Calculated properties

Formula & Symmetry & Functional & Heat of formation [eV/atom] \\
\hline
Sr3SbBr3 & R-3c & HSEsol & -1.89 \\